* F diffusion toward the bulk at the Si-terminated TaSi₂(10-12) surface, F areal density 1.0 nm⁻², from the energetically preferred site in the top 2.15 Å to that 2.15–4.3 Å below the surface: RPBE on rescaled rev-vdW-DF2 geometries (remark: not checked against measurements; a host atom moved far off its site; the saddle leads to a state with a displaced host atom) E_a (overall, without ZPE) 1.15 eV
* bare CoSi2(111), ending in a Si-Co-Si trilayer, F atom (bonded to C; F-C 1.34 Å; one of 2 alike) of intact adsorbed hexafluorobutadiene, coverage 0.91 per nm²: PBEsol ΔSCF on r2SCAN+rVV10 geometries (remark: not checked against measurements; at best metastable, as a reacted form is lower) F 1s CLS w.r.t. C-bound F in C₄F₆(g) (heavy-neighbour distance 1.35 Å, adsorbate-free surface WF added) -2.01 eV